DFT results

crystalline BAs (F-43m) containing 6.25 Cd_B impurities per hundred B sites (2.3×10²¹ cm⁻³), neutral dopants in a periodic supercell, lattice constants fixed at the undoped r2SCAN values, -43m site symmetry by r²SCAN (remark: not checked against measurements) → average distance from Cd to its nearest neighbors 2.392 angstrom, off-centre displacement of cadmium 0.00 angstrom, average first-nearest-neighbor (1NN) distance at the host site prior to substitution 2.072 angstrom